Formula & Symmetry & System & Functional & Remark & Result \\
\hline
MnGe4 & Im-3m & - & PBEsol & - & calculated energy gap 0.00 eV \\
BiNbO6Sr2 & R-3 & same cell size and shape as Ba2BiNbO6 & MN12-SX & - & calculated direct gap Eg,dir 3.477 eV \\
Cu3IrPt2 & P4/mmm & - & HISS & - & mean density of states in a window of roughly ±0.2 eV centred on EF 0.679 states/eV per atom \\
MoS4Ti & R3m & - & HSE06+D3(BJ) & without LO-TO splitting & highest Γ-point phonon frequency 489 cm^-1 \\